| Formula | Case | Functional | Shortest bond length Ni-Al [Å] | Longest bond length Ni-Al [Å] | Shortest bond length Ni-Ni [Å] | Longest bond length Ni-Ni [Å] | Bond length Ni-Cl (to the adsorbate) [Å] |
|---|---|---|---|---|---|---|---|
| bare, unpassivated (110) NiAl | surface Ni atom (bonded to 6 Al and 4 Ni, and to Cl of the adsorbate; 0.1 Å below the adsorbate-free surface's top heavy atom; one of 2 alike) beside adsorbed atomic Cl, at a coverage of 1.08/nm² | r2SCAN+rVV10 | 2.39 | 2.61 | 2.79 | 2.88 | 2.46 |